Calculated properties

1. Ca5VO6 (C2/m): BEEF-vdW (remark: not the ground state) largest on-site spin moment 2.540 μB
2. KMnCl3 (I4/mcm): mBEEF largest on-site spin moment 4.540 μB [experimental value: KMnCl3 (orthorhombic, Pnma): ordered moment = 3.78 μB (for Mn, 1.4 K)]